{"formula": "TbCu4In", "sg": "F-43m", "case": "Ag-on-Cu substitution (Ag_{Cu}), 1 out of 16", "xc": "DFT-HSE06", "density of states within about 0.4 eV of the Fermi energy [states/eV per atom]": 0.132, "DOS spin polarization near EF [%]": -7.02, "net magnetic moment of the simulation cell (spin only) [μ_B]": 24.07, "largest local spin magnetic moment μ_spin [μ_B]": 6.046}
{"formula": "hexagonal YGaO3", "sg": "P63cm", "case": "Ba-on-Y substitution (Ba_{Y}) (site 1 of 2), 1 out of 6", "xc": "DFT-HSE06", "calculated widest gap in the density of states around EF [eV]": 3.265, "net magnetic moment of the simulation cell (spin only) [μ_B]": 1, "largest local spin magnetic moment μ_spin [μ_B]": 0.342}
{"formula": "Ti4As3", "sg": "I-43d", "case": "neutral As vacancy (V_{As}), 28-atom host supercell, As-rich regime", "xc": "PET-OMat-S (machine-learned potential)", "formation energy [eV]": 2.88}
{"formula": "(001) Sc3Te4 surface", "sg": "C2/m", "case": "thickness t = 12.6 Å", "xc": "DFT-PBEsol", "surface energy per unit area [J/m^2]": 1.01}